DFT results

At the DD-PBE0 on HSE06 geometries level, Os incorporated on the Si sublattice in alpha-quartz silica (charge -1, spin 3/2, about C2 symmetry, nucleus: Os with 4 O at 1.93 to 1.94 Å, part of the defect and with the most spin) (remark: transition-metal guests' couplings missed their lab check; the orbital term is left out, and may be large; the isotropic part lacks core polarization) shows an axial ¹⁸⁹Os hyperfine coupling b (A∥ = a + 2b) of -12.4 MHz. At the PBEsol on HSE06 geometries level, Os incorporated on the Hf sublattice in monoclinic hafnium oxide (space group P21/c, #14) (charge -1, spin 1/2, about C1 symmetry, nucleus: Os with 6 O at 2.01 to 2.21 Å, part of the defect and with the most spin) (remark: transition-metal guests' couplings missed their lab check; the orbital term is left out, and may be large; the isotropic part lacks core polarization) shows an axial ¹⁸⁹Os hyperfine coupling b (A∥ = a + 2b) of 73.8 MHz.